DFT results

At the HSE06 level, Ga4Si3GeTe4 (#8) (remark: doubtful: it includes the strain energy of another functional's geometry) shows an E_mix (ref. GaGeTe and GaSiTe, both R-3m) of 0.877 meV per atom.